Simulation summary

r2SCAN meta-GGA gives YSc2In2N5 in I4/mmm a harmonic mean of the directional hole effective masses of 0.369 m_e.
TASK gives Mg6Te5Se in C2/m (uniaxial [010] strain of -3.6%, laterally clamped) a harmonic mean of the directional hole effective masses of 0.382 m_e.
GGA-PBEsol predicts that NaNbWO6 in P-421m (+0.5% (001) biaxial strain) (remark: doubtful) has a harmonic mean of the directional hole effective masses of 3.868 m_e.
GGA-PBEsol gives BeCd3SeTe3 in Amm2 a harmonic mean of the directional hole effective masses of 0.195 m_e, a modulus of rigidity (Hill average) of 17.91 GPa, a polycrystalline Young's modulus (Hill) of 47.73 GPa, a ν (Hill average) of 0.332 and a polycrystalline longitudinal sound velocity of 3.538 km s⁻¹.